First-principles data

PBE+D3(BJ) gives WMoSSe3 (space group P3m1) (biaxially strained by -3% in the (0001) plane) a calculated direct band gap of 1.503 eV.
LAK predicts that TaCr4C5 (space group R-3m) (spin-restricted) (remark: doubtful: it includes the strain energy of another functional's geometry) has an energy relative to the FM-initialized state of 555.3 meV per Cr atom.
optB88-vdW gives Sn4S2TeSe (space group Pm) (+2.4% biaxial strain in the (001) plane) a calculated direct band gap of 0.810 eV.
MACE-MPA-0 (machine-learned potential) gives Sr2ZrRuO6 (space group P4/mmm) a polycrystalline shear modulus in the Voigt-Reuss-Hill approximation of 74.10 GPa, an E_VRH of 191.9 GPa, a second-order elastic constant C11 of 279.4 GPa, a second-order elastic constant C12 of 92.02 GPa, a second-order elastic constant C13 of 90.89 GPa and a second-order elastic constant C33 of 299.2 GPa.